First-principles data

According to r²SCAN, Ga solute at the Σ13 (431)/[1̄11] symmetrical tilt grain boundary of bcc Mo (solute swapped for a Mo atom 3.5 Å from the plane of the boundary, one per 1.01 nm² of boundary area) (remark: this method missed its lab check) has a segregation energy from a substitutional site in bulk Mo (negative if bound) of 0.21 eV.